{"compound": "Pb₆Te₂SeS₃", "space_group": "#12", "method": "PBEsol", "excess enthalpy over a mechanical mixture of R-3m Pb₂TeS and R-3m Pb₂SeS [meV per atom]": 6.633}